Calculated properties

wurtzite AlN with La on 25% of the cation sites, with the dopants confined to every second basal plane (stress-free, Al36La12N48 cell) was studied in HSE06 (remark: not checked against measurements), where its lattice parameter a equals 3.313 Å and its unit-cell dimension along the c axis equals 5.372 Å.